Calculated properties

Ca$_2$CuGe$_2$ (C2/m) by r2SCAN => Cu–Ge nearest-neighbor distance 2.50 Å, Ca–Ge nearest-neighbor distance 3.04 Å
Ba4RhCu (P2/m) by r2SCAN+rVV10 => Ba–Rh nearest-neighbor distance 3.00 Å, Ba–Cu nearest-neighbor distance 3.17 Å
Bi$_3$PdO$_7$ (C222$_1$) by r2SCAN => Pd–O nearest-neighbor distance 2.00 Å, Bi–O nearest-neighbor distance 2.23 Å
La$_2$Fe$_3$ (P$\bar{3}$m1) by r2SCAN+rVV10 => minimum Fe–Fe interatomic distance 2.43 Å, La–Fe nearest-neighbor distance 2.91 Å
ZrNiGa (P-62m) by r2SCAN => Ni–Ga nearest-neighbor distance 2.47 Å, Zr–Ni nearest-neighbor distance 2.70 Å
grossite (monocalcium dialuminate) by r2SCAN => Al–O nearest-neighbor distance 1.73 Å, Ca–O nearest-neighbor distance 2.34 Å
TiNbC2 (R-3m) by r2SCAN => Ti–C nearest-neighbor distance 2.19 Å, Nb–C nearest-neighbor distance 2.22 Å
Li$_3$Sb$_2$(PO$_4$)$_3$ (P2$_1$/c) by r2SCAN => P–O nearest-neighbor distance 1.49 Å, Li–O nearest-neighbor distance 1.92 Å, Sb–O nearest-neighbor distance 2.02 Å